Calculated properties

We ran HSE06 hybrid DFT on a strontium atom occupying a magnesium lattice site (Sr<sub>Mg</sub>) in ordered Mg<sub>0.125</sub>Zn<sub>0.875</sub>Se in #216 (an ordered alloy) and found that its distance from the Sr atom to its nearest neighbour, Se (charge 0) is 2.83 Å and its displacement of the Sr atom from the lattice site (charge 0) is 0.04 Å.